DFT results

compound & symmetry & case & method & remark & result \\
\hline
ZrSnSe4 & - & sheet, +2% uniaxial strain in its plane, at right angles to a shortest lattice vector & GGA-PBEsol & - & density of states within about 0.2 eV of the Fermi energy 0.192 states/eV per atom; E$_{strain}$ 2.527 meV atom⁻¹; uniaxial stress as force per unit width (positive for tension) 1.010 N/m \\
ScB$_3$N$_4$ & Imm2 & using the AlB$_3$N$_4$ cell parameters & optB88-vdW & - & density of states within about 0.2 eV of the Fermi energy 0.125 states/eV per atom \\
intermetallic CoRu$_3$ & R-3m & using the CoCu$_3$ cell parameters & AM05 & - & density of states within about 0.2 eV of the Fermi energy 1.119 states/eV per atom; mean Fermi velocity ⟨v$_F$⟩ 4.920 10⁵ m/s \\
W$_2$Si$_3$C$_5$ & R3m & uniaxial strain ∥ [0001]: +2% & SCAN & - & density of states within about 0.2 eV of the Fermi energy 0.265 states/eV per atom \\
HfTe2 & P-3m1 & - & r2SCAN+rVV10 & - & density of states within about 0.2 eV of the Fermi energy 0.143 states/eV per atom \\
Ag$_6$SnSb (silver tin antimonide) & Pmm2 & +2% equibiaxial strain in (001) & GGA-PBEsol & - & density of states within about 0.2 eV of the Fermi energy 0.252 states/eV per atom; average in-plane stress (tensile positive) 2.259 GPa \\
InGaBAs3 & P3m1 & - & GGA-PBEsol & - & density of states within about 0.2 eV of the Fermi energy 0.072 states/eV per atom \\
intermetallic Fe$_5$Ni$_3$ & Cmmm & - & GGA-PBE & doubtful & density of states within about 0.2 eV of the Fermi energy 1.085 states/eV per atom; electron spin polarization in an energy window around E$_F$ 27.59 %; maximum local spin moment 2.059 μB \\